Computed values

ZnCrPuO6 (P-31c); r2SCAN; computed minimum direct band gap 0.56 eV; computed energy gap including spin-orbit interaction 0.39 eV
C9H4BrN3S2 (P21/c); r²SCAN+rVV10; computed minimum direct band gap 1.81 eV
Ba3BiAs (P21/c); HSE06; computed minimum direct band gap 1.01 eV; computed energy gap including spin-orbit interaction 0.84 eV; computed lowest direct energy gap with spin–orbit effects 0.93 eV
Rb2Cd2Se2S (C2/m); HSE06; computed minimum direct band gap 2.29 eV; computed energy gap including spin-orbit interaction 2.26 eV
K2CuAuI6 (I4/mmm); r²SCAN+rVV10; computed minimum direct band gap 0.55 eV; computed energy gap including spin-orbit interaction 0.47 eV
AuSbS2 (P-1); HSE06; computed minimum direct band gap 1.89 eV; computed energy gap including spin-orbit interaction 1.70 eV; computed lowest direct energy gap with spin–orbit effects 1.85 eV
GaAsS4 (P21/c); HSE06; computed minimum direct band gap 2.82 eV; computed energy gap including spin-orbit interaction 2.79 eV
K2RuBr4Cl2 (C2/m); HSE06; computed minimum direct band gap 1.80 eV
C2H2BrN3 (Pbca); HSE06; computed minimum direct band gap 5.90 eV; computed energy gap including spin-orbit interaction 5.89 eV
C16H12CdN10O6 (P-1); HSE06; computed minimum direct band gap 3.16 eV; computed energy gap including spin-orbit interaction 3.10 eV
SbSe2 (C2/m); HSE06; computed minimum direct band gap 1.29 eV; computed energy gap including spin-orbit interaction 1.14 eV; computed lowest direct energy gap with spin–orbit effects 1.24 eV
Sr2ZnBiN (P21/m); HSE06; computed minimum direct band gap 0.73 eV; computed energy gap including spin-orbit interaction 0.61 eV; computed lowest direct energy gap with spin–orbit effects 0.61 eV
NaLaBr4 (P2/c); HSE06; computed minimum direct band gap 5.18 eV; computed energy gap including spin-orbit interaction 4.99 eV; computed lowest direct energy gap with spin–orbit effects 5.12 eV
Ba4SbAsCl2 (P2/m); HSE06; computed minimum direct band gap 1.38 eV; computed energy gap including spin-orbit interaction 1.30 eV; computed lowest direct energy gap with spin–orbit effects 1.30 eV
β-B2O3; HSE06; computed minimum direct band gap 10.89 eV; computed energy gap including spin-orbit interaction 10.64 eV [lab value: B2O3 (phase not stated): band gap = 9.0 eV]
Fe2SnCl6 (C2/m); r²SCAN+U; computed minimum direct band gap 2.69 eV; computed energy gap including spin-orbit interaction 2.64 eV
Rb3K3PbBr8 (R-3m); HSE06; computed minimum direct band gap 4.89 eV; computed energy gap including spin-orbit interaction 4.13 eV; computed lowest direct energy gap with spin–orbit effects 4.25 eV
PdHfF6 (P-31c); HSE06; computed minimum direct band gap 4.43 eV
HgN2F2 (C2/m); HSE06; computed minimum direct band gap 3.88 eV; computed energy gap including spin-orbit interaction 3.63 eV; computed lowest direct energy gap with spin–orbit effects 3.63 eV
CsNaTlBr3 (P21/m); HSE06; computed minimum direct band gap 4.37 eV; computed energy gap including spin-orbit interaction 3.85 eV; computed lowest direct energy gap with spin–orbit effects 3.95 eV
RbAlSe2 (Fddd); HSE06; computed minimum direct band gap 3.58 eV; computed energy gap including spin-orbit interaction 3.58 eV
Sr3Fe2O5 (Cmmm); HSE06; computed minimum direct band gap 2.32 eV
C9H14O3 (P-1); HSE06; computed minimum direct band gap 4.55 eV; computed energy gap including spin-orbit interaction 4.50 eV
NpH3CPO5 (P-1); HSE06; computed minimum direct band gap 3.68 eV